At the r2SCAN molecular dynamics level, the recoil ejection of Br from the surface of clean amorphous InGaZnO4 after addition of HBr at 0.9 nm⁻² (kick along the outward normal to the Br atom, which has 2 Br-Zn bonds to the surface and is outermost, 1.16 nm² cell at 0 K) (remark: not checked against measurements; the fragment may still share charge with the slab where its flight was stopped; a learned potential made the glass) shows an estimated outward kinetic energy Ek retained by the bromine atom after ejection by a recoil of 4.507 eV of 0.16 eV.